MS1 predicts that ThPbBr6 (P-31c) (remark: doubtful: it includes the strain energy of another functional's geometry) has an E_form of -1.5 eV per atom.
r²SCAN+SOC predicts that Hf3RhS6 (R-3) (remark: doubtful: it includes the strain energy of another functional's geometry) has an E_form of -1.6 eV per atom.
PET-OMAD-S (machine-learned potential) predicts that rhombohedral V₃Ru₃Ga₂ (R3m) has an E_form of -0.4 eV per atom.
MACE-MPA-0 (machine-learned potential) predicts that monoclinic LaBi₂Sn₃O₆Br₃ (Cm) has an E_form of -1.7 eV per atom.
SCAN gives orthorhombic SrSn₂O₃ (Cmcm) an E_form of -2.0 eV per atom.
PET-OMAD-S (machine-learned potential) predicts that monoclinic LaY₅Sb₃As₃ (Cm) has an E_form of -1.3 eV per atom.
SCAN predicts that Li2Hf3ZrN6 (Cm) (remark: doubtful: it includes the strain energy of another functional's geometry) has an E_form of -1.8 eV per atom.
r²SCAN+D4 predicts that triclinic Al₂Si₂S₃O₃ (P1) has an E_form of -1.9 eV per atom.
GGA-PBEsol predicts that Zr2In (C2/m) has an E_form of -0.3 eV per atom.
PET-OMat-S (machine-learned potential) predicts that orthorhombic W₂Mo (Cmcm) has an E_form of 0.0 eV per atom.
GGA-PBEsol predicts that monoclinic Sr₄AsP₃F₄ (Cm) (remark: doubtful: it relaxed to a cell whose proportions differ from the given one's by over 8%) has an E_form of -2.4 eV per atom.
PET-OMat-S (machine-learned potential) gives monoclinic MgHg₅SeTe₅ (Cm) an E_form of -0.3 eV per atom.
r²SCAN gives triclinic Ba₂Ru₇O₁₈ (P-1) (remark: doubtful) an E_form of -1.5 eV per atom.
MACE-MPA-0 (machine-learned potential) predicts that triclinic Co₂Ni₅Pt₃Cu₆ (P1) has an E_form of 0.0 eV per atom.
LDA predicts that trigonal Hg₃S₂Se (P3m1) (remark: doubtful: it includes the strain energy of another functional's geometry) has an E_form of -0.2 eV per atom.
rev-vdW-DF2 gives rhombohedral Rh₃InGaS₂ (R-3m) an E_form of -0.6 eV per atom.